[r2SCAN on r2SCAN+rVV10 geometries] clean α-Al2O3(0001) surface, O atom (in C2F3O2; bonded to C; accepting an H bond from O) of reacted CF3COOH (split into C2F3O2 (on Al) and H (on O)), coverage 0.73 × 10¹⁴ cm⁻² (remark: other products may be lower; less sure, as electrons probably drifted into a level that the hole pulls down): Bader charge of O (with the core hole, counting its charge) = -0.68 e, adsorbate's gain of Bader electrons with the core hole (which overstates the charge transfer) = 0.20
[r2SCAN on r2SCAN+rVV10 geometries] amorphous SiO2 with 4.1 OH groups/nm², O atom (in C8H20HfO4; bonded to C and Hf, and to Si of the surface) of reacted Hf(OEt)4 (split into C6H15HfO3 (on O) and C2H5O (on Si)), coverage 0.34 × 10¹⁴ cm⁻² (remark: one small patch, and a learned potential made the glass; the surface is metastable, as it has a lower form; other products may be lower): Bader charge of O (ground state) = -1.40 e, Bader charge of O (with the core hole, counting its charge) = -0.80 e, adsorbate's gain of Bader electrons with the core hole (which overstates the charge transfer) = 0.16
[r2SCAN] monoclinic HfO2 (P21/c, no. 14), Pd at the Hf position (Pd(Hf)), charge 0, atom: O with 3 Hf at 2.06 to 2.11 Å, 2.8 Å from the defect: Bader charge of O (ground state) = -1.29 e, change in the Bader charge of O (from the perfect crystal) = 0.06 e
[r2SCAN on r2SCAN+rVV10 geometries] (010)-oriented β-Ga2O3 with a hydroxylated surface (terminal OH: 5.8 × 10¹⁴ cm⁻², bridging OH: 5.8 × 10¹⁴ cm⁻²), surface O atom (bonded to 3 Ga; 1.9 Å below the surface's top heavy atom; one of 4 alike): Bader charge of O (ground state) = -1.28 e, Bader charge of O (with the core hole, counting its charge) = -0.78 e, range of the initial-state O 1s shifts over the like atoms (highest less lowest) = 0.16 eV
[r2SCAN on r2SCAN+rVV10 geometries] amorphous Si3N4 with areal densities of 4.3 × 10¹⁴ NH2/cm² and 4.3 × 10¹⁴ NH/cm², O atom (in C2F3O2; bonded to C) of reacted CF3COOH (split into C2F3O2 (on Si) and H (on N)), coverage 0.86 × 10¹⁴ cm⁻² (remark: one small patch, and a learned potential made the glass; the surface is metastable, as it has a lower form; other products may be lower; less sure, as electrons probably drifted into a level that the hole pulls down): Bader charge of O (with the core hole, counting its charge) = -0.65 e, adsorbate's gain of Bader electrons with the core hole (which overstates the charge transfer) = 0.14
[r2SCAN] HfZrO4 (Pc, no. 7), H–Y defect pair (H(i)–Y(Zr)), polar orthorhombic phase, alternating Hf/Zr (001) layers, charge state 0: Bader charge of O (one atom 1.4 Å from the defect's centre) = -1.36 e, Bader charge of O (one atom 1.8 Å from the defect's centre) = -1.36 e, Bader charge of O (one atom 2.1 Å from the defect's centre) = -1.35 e, Bader charge of O (one atom 2.5 Å from the defect's centre) = -1.34 e, Bader charge of O (one atom 2.6 Å from the defect's centre) = -1.34 e, Bader charge of O (one atom 2.8 Å from the defect's centre) = -1.32 e
[r2SCAN on r2SCAN+rVV10 geometries] bare a-InGaZnO4 surface, O atom (bonded to Ru) of intact adsorbed RuO4, coverage 0.86 × 10¹⁴ cm⁻² (remark: one small patch, and a learned potential made the glass; less sure, as electrons probably drifted into a level that the hole pulls down): Bader charge of O (with the core hole, counting its charge) = -0.36 e, adsorbate's gain of Bader electrons with the core hole (which overstates the charge transfer) = 0.69
[r2SCAN on r2SCAN+rVV10 geometries] 1 ML H(fcc)/Ru(0001), O atom (bonded to Ru; one of 2 alike) of intact adsorbed RuO4, coverage 0.99 × 10¹⁴ cm⁻² (remark: at best metastable, as a reacted form is lower): Bader charge of O (ground state) = -0.61 e
[r2SCAN on r2SCAN+rVV10 geometries] hydroxylated monoclinic ZrO2(-111), with 4.5 bridging OH per nm², surface O atom (bonded to H and Zr, and to Mo of the adsorbate; 0.8 Å above the adsorbate-free surface's top heavy atom) beside intact adsorbed MoO2Cl2, coverage 0.75 per nm² (remark: a bond of the surface opens): Bader charge of O (ground state) = -1.28 e, Bader charge of O (with the core hole, counting its charge) = -0.85 e
[r2SCAN] bixbyite In2O3 (Ia-3, no. 206), missing O atom (v(O)), in the q = +2 charge state: Bader charge of O (mean over 4 atoms 3.3 Å from the defect's centre) = -1.27 e, Bader charge of O (mean over 2 atoms 3.6 Å from the defect's centre) = -1.27 e, Bader charge of O (one atom 3.7 Å from the defect's centre) = -1.27 e